Computed values

vitreous ZnSnO3, reaction Sn-O + H2 → Sn-H + H-O of one molecule with one Sn-O bond, one 1.96 Å bond screened for low product energy, nearest neighbours 5 O for the attacked Sn and 1 Sn plus 2 Zn for the leaving O, whose remaining bonds lie 110° and 112° from this one by r²SCAN on r²SCAN+rVV10 geometries (remark: the same calculation in r2SCAN+rVV10 missed its lab check on reaction energies; a learned potential made the glass; other bonds change too; the search is unsure in glasses with a metal; reducing the cations instead may be far more favourable; the attacked bond doesn't fully break) → E(product) − E(empty glass) − E(free molecule) 0.17 eV
bixbyite dysprosium oxide, Fe_i, chemical potentials referenced to the elemental phases by HSE06 (remark: a lower state may be missing; a hybrid suits this metal reservoir poorly; the guest's 4f shell is frozen; not checked against measurements) → E_f(q = -1, E_F = E_VBM) 9.64 eV
hexagonal La2O3 (P-3m1), Ge on La's site next to Hf on La's site, in its lowest form at each charge by HSE06 (remark: not checked against measurements) → relaxation volume ΔV_rel of the +2 charge state, Fermi energy at the valence band edge -4.5 Å3, V_rel (q = +2, E_F = CBM) -2.9 Å3, dΔE_f/dε for (001) in-plane biaxial strain (positive in tension), q = +2, ε_F = 0 at the VBM 364 meV/%, rate of change of the formation energy with uniaxial-stress tensile strain along [100], q = +2, Fermi energy at the valence band edge, lowest value over orientations 60 meV/%, max ∂E_form/∂ε for [100] uniaxial stress, tension positive, maximum taken over orientations, charge state q = +2, ε_F = VBM 65 meV/%
the reaction SiHCl3* → SiHCl2* + Cl* on Ru/Si-terminated CsCl-type RuSi(110) precovered with 12.3 O per nm², 0.97 nm² cell by r²SCAN+rVV10//rev-vdW-DF2 (remark: the same calculation in rev-vdW-DF2 missed its lab check on clean surfaces' barriers; the layer has a lower arrangement that the search missed; the barrier may be too high, as the path starts above the reactants' lowest state; the surface itself rearranges; counts from the reactant's rearranged layer; the top may be too high, as its layer is in a higher form than the reactant's; the search may have missed a lower arrangement of the layer; may include a further rebuilding of the surface) → transition-state energy relative to the gas-phase reactant 2.65 eV